According to ωB97M-V//ωB97X-D3(BJ), dissociative electron attachment to gas-phase MoH2Cl4 yielding Cl⁻ and MoH2Cl3 (remark: not checked against measurements; the neutral has a lower form) has a thermochemical threshold energy at 0 K of -1.86 eV.
According to rev-vdW-DF2//r2SCAN+rVV10, Si(100)-(2×1) passivated with one H per dimer atom (two per dimer) at an adsorbed HCl coverage of 3.4 per nm² (1.18 nm² surface cell) (remark: a rebuilt layer, which a real surface needn't reach; r2SCAN+rVV10 missed its lab check on level shifts) has a shift of the vacuum level from the unmodified surface (against the potential deep in the slab) of 0.49 eV.
At the r2SCAN+rVV10 level, the band of the bend of CH bonded to two C and Hf (mixed with the C-C stretch of CH bonded to two C and Hf; the 3rd highest in wavenumber of 5 such; 2 modes per cell) at the reacting site before the step O-Hf(C5H5)(NMe2)2* → O-HfH(C5H5)(NMe2)* + MeN=CH2 (earlier: HfCp(NMe2)3 binds at O-H and loses NMe2 as HNMe2) on α-cristobalite SiO2(101) with a single-silanol density of 4.9 nm⁻² (cell area 1.6 nm²) (remark: such values missed their lab check in r2SCAN+rVV10) shows a harmonic wavenumber (intensity-weighted mean) of 1032 cm-1 and a harmonic wavenumber with D in place of H of 786 cm-1.
According to PBEsol, a kink in the B step (close-packed, with a triangular microfacet) on the (111) surface of Pt [Fm-3m] (using the kinked (17 19 9) surface without reconstruction, kink separation 12.5 Å, terraces of width 8.0 Å) (remark: the same calculation in r2SCAN+rVV10 missed its lab check; not converged with the slab's thickness or the k-mesh) has a kink formation energy of 262 meV, a mean distance between thermal kinks (estimated at 25 °C for independent kinks) of 3700 nm, a mean distance between thermal kinks (estimated at 200 °C for independent kinks) of 85 nm and a mean distance between thermal kinks (estimated at 400 °C for independent kinks) of 13 nm.
According to LAK on r2SCAN geometries, a Zn atom (bonded to 4 O; 4.00 Å from the defect) at an O vacancy (charge 0; the missing O was bonded to 1 In and 3 Zn; nearest metals Zn at 1.4 Å, Zn at 1.8 Å, In at 2.0 Å, Zn at 2.5 Å and Zn at 3.1 Å) in amorphous indium-zinc oxide (1:3 In:Zn) (remark: such values missed their lab check; a learned potential made the glass; the structure isn't a minimum in HSE06) has a quadrupole coupling C_Q of ⁶⁷Zn of -12.6 MHz.
According to HISS, H interstitial near the nitrided SiO2/4H-SiC interface on the polar (0001) and (000-1) faces (4.9 Å into the 4H-SiC from interface 1, the Si face, (0001), of 4H-SiC against nitrided SiO2, bonded to 1 C + 1 Si at charge +1, bonded to 4 Si at charge -1) (remark: one site in one model; its depth differs with its charge; the same calculation in HSE06 missed its lab check) has a transition level above valence band of 4H-SiC (+1/-1) of 2.13 eV.
According to HSE06, a-In-Ga-Zn-O (In:Ga:Zn = 4:2:3) containing an O_i defect (at a site where it rests at charge 0 as a peroxide ion, with O bonded to Ga at 1.96 Å, In at 2.19 Å, and O bonded to In at 2.09 Å, Zn at 2.19 Å, In at 2.64 Å, Fermi level at the conduction band minimum, against ½O2) (remark: a learned potential made the glass; not checked against measurements, and a related check on crystals missed; one site in one model; includes a lasting rearrangement of the glass) has a formation energy (charge -2) of -0.83 eV.
At the HSE06 + transition-state theory with r2SCAN prefactors level, V_O in a-In-Ga-Zn-O (In:Ga:Zn = 2:3:1) (174-atom cell, configuration 4) (remark: a learned potential made the glass; not checked against measurements; corrected for the glass's own relaxation) shows an activation energy of the defect's diffusivity (charge +2, 100 to 400 °C) of 1.21 eV and a log10 of the diffusivity's Arrhenius prefactor in cm²/s (charge +2, 100 to 400 °C) of -0.8.